First-principles data

Task: estimate the vdW-DF-C09 result for Fe7Ni (Cmmm) (+1.2% biaxial strain in the (001) plane).
Answer: density of states N(E) averaged over approximately EF ± 0.2 eV 1.007 states/eV per atom, spin polarisation in the vicinity of the Fermi level 18.49 % and largest local magnetic moment (spin contribution) 2.380 Bohr magnetons

Task: estimate the rev-vdW-DF2 result for GeSeTe (P2₁/m, #11).
Answer: density of states N(E) averaged over approximately EF ± 0.2 eV 0.078 states/eV per atom

Task: estimate the DFT-HSE06 result for Ru₂Co₃PtAl₂ (Pmmm, #47) (remark: doubtful: it relaxed to a cell whose proportions differ from the given one's by over 8%).
Answer: density of states N(E) averaged over approximately EF ± 0.2 eV 0.353 states/eV per atom

Task: estimate the DFT (LDA) result for Si₅Ge₃C₂ (Cm, #8) (at 12 GPa).
Answer: density of states N(E) averaged over approximately EF ± 0.2 eV 0.082 states/eV per atom

Task: estimate the DFT-r2SCAN result for KIn2TiCl6 (R3) (-2% uniaxial strain along [1-100]).
Answer: density of states N(E) averaged over approximately EF ± 0.2 eV 0.496 states/eV per atom, spin polarisation in the vicinity of the Fermi level 100 % and largest local magnetic moment (spin contribution) 0.911 Bohr magnetons

Q: What does vdW-DF3-opt1 give for Hf₃PdNi₂ (P4/mmm, #123)?
A: The density of states N(E) averaged over approximately EF ± 0.2 eV is 0.963 states/eV per atom.

Q: What does optB86b-vdW give for TaAl₈ (I4/mmm, #139)?
A: The density of states N(E) averaged over approximately EF ± 0.2 eV is 0.566 states/eV per atom.

Q: What does DFT-r2SCAN give for IrRh2Fe3Pt2 (Fmmm)?
A: The density of states N(E) averaged over approximately EF ± 0.2 eV is 0.508 states/eV per atom, the spin polarisation in the vicinity of the Fermi level is 5.55 % and the largest local magnetic moment (spin contribution) is 3.225 Bohr magnetons.

Task: estimate the AM05 result for Ti₂FeIr₂CoAl₂ (P-4m2, #115).
Answer: density of states N(E) averaged over approximately EF ± 0.2 eV 0.373 states/eV per atom, spin polarisation in the vicinity of the Fermi level 3.47 % and largest local magnetic moment (spin contribution) 0.897 Bohr magnetons

Q: What does DFT (LDA) give for TiCr₅Ga₂ (P-4m2, #115) (+3% uniaxial strain along [100])?
A: The density of states N(E) averaged over approximately EF ± 0.2 eV is 0.816 states/eV per atom.

Q: What does WC give for La4Rh4InGa (C2/m)?
A: The density of states N(E) averaged over approximately EF ± 0.2 eV is 0.777 states/eV per atom.

Q: What does DFT-PBEsol give for FeRh2Ga (P4/mmm)?
A: The density of states N(E) averaged over approximately EF ± 0.2 eV is 0.740 states/eV per atom, the average Fermi velocity is 2.729 10⁵ m/s, the spin polarisation in the vicinity of the Fermi level is -74.57 %, the G_VRH is 71.99 GPa, the modulus of elasticity (Hill average) is 194.7 GPa and the C11 is 253.7 GPa.

Task: estimate the r²SCAN-L result for BaAu (Pnma, #62) (+0.75% uniaxial strain along [010]).
Answer: density of states N(E) averaged over approximately EF ± 0.2 eV 0.651 states/eV per atom

Task: estimate the DFT (LDA) result for CuAgIrBr₆ (R3, #146) (+2.4% biaxial strain in the (0001) plane, other dimensions held).
Answer: density of states N(E) averaged over approximately EF ± 0.2 eV 1.057 states/eV per atom

Task: estimate the TM result for Sc6In2N (Fm-3m).
Answer: density of states N(E) averaged over approximately EF ± 0.2 eV 1.012 states/eV per atom

Task: estimate the DFT-r2SCAN result for Zn₄P₂ClI (R-3m, #166).
Answer: density of states N(E) averaged over approximately EF ± 0.2 eV 0.149 states/eV per atom

Task: estimate the rSCAN result for LaZn₂GeC (Cmcm, #63).
Answer: density of states N(E) averaged over approximately EF ± 0.2 eV 0.410 states/eV per atom

Task: estimate the OFR2 result for Mo₂W₅ (R-3m, #166) (on the lattice of Ta2W5).
Answer: density of states N(E) averaged over approximately EF ± 0.2 eV 0.490 states/eV per atom

Task: estimate the DFT-PBEsol result for W₃Co₃Al₂ (R32, #155).
Answer: density of states N(E) averaged over approximately EF ± 0.2 eV 0.834 states/eV per atom

Task: estimate the DFT (LDA) result for B11 TiAu (P4/nmm, #129) (+0.8% uniaxial strain along [001]).
Answer: density of states N(E) averaged over approximately EF ± 0.2 eV 0.497 states/eV per atom, average Fermi velocity 4.118 10⁵ m/s, elastic strain energy 0.321 meV/atom and uniaxial stress (tension positive) 0.962 GPa

Q: What does SG4 give for CdPbTe₂ (P4/mmm, #123)?
A: The density of states N(E) averaged over approximately EF ± 0.2 eV is 0.247 states/eV per atom, the average Fermi velocity is 5.159 10⁵ m/s, the G_VRH is 22.57 GPa, the modulus of elasticity (Hill average) is 58.83 GPa, the C11 is 80.95 GPa and the C12 is 52.84 GPa.

Q: What does r²SCAN+rVV10 give for Mo₅Ru₃Ni₂ (Cm, #8) (at 5 GPa)?
A: The density of states N(E) averaged over approximately EF ± 0.2 eV is 0.874 states/eV per atom.

Task: estimate the DFT-PBEsol result for TiCoSi (P-62m, #189) (-4.5% biaxial strain in the (10-10) plane).
Answer: density of states N(E) averaged over approximately EF ± 0.2 eV 0.824 states/eV per atom, elastic strain energy 65.80 meV/atom and average in-plane stress (tensile positive) -18.34 GPa

Task: estimate the OFR2 result for SbInPAs (R3m, #160) (at 1 GPa).
Answer: density of states N(E) averaged over approximately EF ± 0.2 eV 0.170 states/eV per atom and average Fermi velocity 4.424 10⁵ m/s

Task: estimate the HISS result for Mo₃Co₂NiSi₃ (P3m1, #156) (+1% uniaxial strain along [1-100]).
Answer: density of states N(E) averaged over approximately EF ± 0.2 eV 0.441 states/eV per atom, elastic strain energy 0.726 meV/atom and uniaxial stress (tension positive) 1.634 GPa

Q: What does HSEsol give for NbCoNiCu (Pmmm, #47)?
A: The density of states N(E) averaged over approximately EF ± 0.2 eV is 0.823 states/eV per atom, the average Fermi velocity is 3.039 10⁵ m/s, the G_VRH is 45.41 GPa, the modulus of elasticity (Hill average) is 127.8 GPa, the Poisson's ratio from the Hill-averaged bulk and shear moduli is 0.407 and the longitudinal wave velocity of the polycrystalline aggregate is 5.516 km/s.

Task: estimate the SCAN result for Ba3InO (Pm-3m).
Answer: density of states N(E) averaged over approximately EF ± 0.2 eV 0.938 states/eV per atom

Task: estimate the AM05 result for GaAl₃N₂As₂ (Cm, #8).
Answer: density of states N(E) averaged over approximately EF ± 0.2 eV 0.045 states/eV per atom

Q: What does HISS+SOC give for AgTeS₂ (Pmn2₁, #31) (+2% biaxial strain in the (010) plane, other dimensions held)?
A: The density of states N(E) averaged over approximately EF ± 0.2 eV is 0.123 states/eV per atom.

Q: What does DFT-PBEsol give for Pt₃Pd₄ (R3, #146)?
A: The density of states N(E) averaged over approximately EF ± 0.2 eV is 1.898 states/eV per atom, the G_VRH is 63.25 GPa, the modulus of elasticity (Hill average) is 174.5 GPa, the C11 is 336.5 GPa, the C12 is 200.3 GPa and the C13 is 186.2 GPa.

Q: What does DFT-r2SCAN give for Y₂Zr₂Se₃S₃ (Pm, #6) (remark: doubtful)?
A: The density of states N(E) averaged over approximately EF ± 0.2 eV is 0.267 states/eV per atom.

Q: What does revTPSS give for Al₅N₂P₂Bi (I-4m2, #119) (remark: doubtful)?
A: The density of states N(E) averaged over approximately EF ± 0.2 eV is 0.264 states/eV per atom.